Calculated properties

PBEsol+SOC predicts that a neutral vacancy on the niobium sublattice (V_Nb) (site 2 of 2) in YLuNb2O8 [P2, monoclinic] (24 atoms per supercell) has a total spin moment m_s of the cell of 4.992 μB, a maximum local spin moment of 0.900 μB and a max. abs. orbital moment on a single atom of 0.020 μB.
GGA-PBEsol gives the SiSn (110) surface [P4322, tetragonal] (H-capped slab of thickness 8.5 Å) an E_vac − E_VBM of 4.6 eV.
r2SCAN+rVV10+SOC predicts that a selenium substitutional on tungsten (Se_W) in WP2 [Cmc21, orthorhombic] (1 out of 12) has a substitution energy of 3.9 eV.
HSE06+D3(BJ) gives In substituting for Ti (site 1 of 2) in NbTi2SnS8 [C2] (1 in 8) a D(E) averaged from about 0.4 eV below to about 0.4 eV above E_F of 0.185 states/eV per atom.
GGA-PBEsol predicts that ScPtO4 [P-1, triclinic] has a cell volume per atom of 12 A^3/atom.
PET-OMat-S (machine-learned potential) predicts that Ni3CoPt2 [Pm, monoclinic] has a bulk modulus K of 199 GPa.
GGA-PBEsol predicts that VCr3Pt12 [Im-3m, cubic] has a net magnetization of 0.6 μB per atom.
r²SCAN predicts that BaBiSb [C2/c, monoclinic] (remark: doubtful: this method may have relaxed the cell to another structure than the given one) has a mixing energy relative to BaBi2 and BaSb2 in the Fd-3m structure of 3.161 meV atom⁻¹.
r²SCAN predicts that Sc5Se4 [I4/m] has an a of 10.53 Å and a c lattice constant of 3.768 Å.
r²SCAN gives a copper substitutional on palladium (Cu_Pd) in Zr2PtPdAl2 [P-6m2, hexagonal] (1 out of 6) (remark: doubtful: the cells may differ in a second way, such as a distortion that only some of them made, so their differences needn't come from the stated change) a D(E) averaged from about 0.4 eV below to about 0.4 eV above E_F of 0.653 states/eV per atom.
r²SCAN predicts that Mn substituting for Ru in Ta3Ru [Pm-3n] (1 in 8) has a substitution energy of 1.5 eV.
MACE-MPA-0+D3(BJ) (machine-learned potential) gives Ba3SrCu4O6 [P1, triclinic] a cell volume per atom of 20 A^3/atom.
HSE predicts that an yttrium substitutional on barium (Y_Ba) (8-fold site) in Ba6Ni5O15 [R32, rhombohedral] (1 out of 6) has a calculated width of the largest electronic gap close to E_F of 2.547 eV, a calculated energy gap between occupied and unoccupied states of 2.547 eV, a total spin moment m_s of the cell of 5 μB and a maximum local spin moment of 1.947 μB.
r²SCAN gives an aluminum substitutional on arsenic (Al_As) in Pt5ZnAs [P4/mmm, tetragonal] (1 out of 4) a substitution energy of -0.9 eV.
GGA-PBEsol gives Zr substituting for Sr in SrPd4Ag [F-43m] (1 in 4) a substitution energy of -0.6 eV.
HSE gives the LaPd4Sn2 (101) surface [I4/mcm, tetragonal] (film 11.7 angstroms in thickness) (remark: doubtful: it includes the strain energy of another functional's geometry) a surface energy per unit area of 1.2 J/m².
SevenNet-l3i5 (machine-learned potential) gives SrAuP [Cmc21, orthorhombic] an arithmetic mean of the Voigt and Reuss shear moduli of 18.18 GPa, a polycrystalline Young's modulus (Hill) of 46.75 GPa, a VRH Poisson's ratio of 0.286, a longitudinal sound velocity v_l (polycrystalline) of 2.941 km s⁻¹, a S-wave velocity of the polycrystalline material of 1.611 km s⁻¹ and a θ_D from the mean sound velocity of 183.1 K.
r²SCAN predicts that the YOs2Si2 (100) surface [I4/mmm, tetragonal] (film 8.2 angstroms in thickness) has an avg. NN distance r_NN of 2.507 Å, a vertical distance between the film's topmost and bottommost nuclei of 6.362 Å and a separation of the closest pair of atoms of 2.344 Å.
HSE predicts that the (100) surface of Ta3Mo [Pmma] (4.6 Å film) has an electron work function of 4.7 eV.
GGA-PBEsol predicts that a neutral Y vacancy in YSc4 [I4/mmm] (25-atom cell, Y-rich) has a ΔE_f of 1.5 eV.
HSE predicts that the ScPtAgZn (110) surface [F-43m, cubic] (film 9.0 angstroms in thickness) (remark: doubtful: it includes the strain energy of another functional's geometry) has a surface energy per unit area of 1.0 J/m².
r2SCAN+SOC predicts that the AgAl3 (001) surface [P4/nmm, tetragonal] (film 15.8 angstroms in thickness) (remark: doubtful: it includes the strain energy of another functional's geometry) has a surface energy per unit area of 1.2 J/m².
r²SCAN gives neutral indium on the phosphorus site (In_P) (site 7 of 7) in In5Al3P7Sb [Pm, monoclinic] (32-atom host supercell, chemical potentials taken from the elemental phases) (remark: doubtful) a ΔE_f of 2.6 eV.
r²SCAN predicts that a neutral Cu-on-Pd antisite in PdCu2 [I4/mmm] (27-atom cell, Pd-rich) has a ΔE_f of 0.6 eV.
r²SCAN predicts that NaLiMnI2Br2 [C2, monoclinic] has a mass per unit volume of 3.494 g cm⁻³, an avg. NN distance r_NN of 2.628 Å, an a of 9.364 Å, a length of lattice vector b of 9.556 Å, a c lattice constant of 6.912 Å and an angle between the a and c axes of the conventional cell of 130.0 degrees.
r²SCAN predicts that a niobium substitutional on chromium (Nb_Cr) in Cr3Si [Pm-3n, cubic] (1 out of 24) has an a of 4.510 Å, an average distance from the dopant site to its 14 nearest neighbors of 2.662 Å and a ΔV/V (per-atom volumes) of 2.045 %.
GGA-PBEsol gives a lead substitutional on aluminum (Pb_Al) in ZnGa8Al2 [Cmmm, orthorhombic] (1 out of 6) (remark: doubtful: the cells may differ in a second way, such as a distortion that only some of them made, so their differences needn't come from the stated change) a substitution energy of 0.2 eV.
HSE gives Ca4MgGa3 [P4/mmm, tetragonal] a D(E) averaged from about 0.4 eV below to about 0.4 eV above E_F of 0.375 states/eV per atom.
MVS gives a silicon substitutional on phosphorus (Si_P) in Al2PAs [C2/m, monoclinic] (1 out of 12) a D(E) averaged from about 0.4 eV below to about 0.4 eV above E_F of 0.193 states/eV per atom.
BEEF-vdW predicts that LaPtSiGe [Amm2, orthorhombic] has a D(E) averaged from about 0.4 eV below to about 0.4 eV above E_F of 0.392 states/eV per atom.
r²SCAN gives LiNbFeSn [F-43m, cubic] a calculated width of the largest electronic gap close to E_F of 0.824 eV and a calculated energy gap between occupied and unoccupied states of 0.824 eV.
r²SCAN predicts that a zirconium substitutional on hafnium (Zr_Hf) (12-fold site) in Hf6GeAs2 [P31m, trigonal] (1 out of 18) has a substitution energy of -0.1 eV.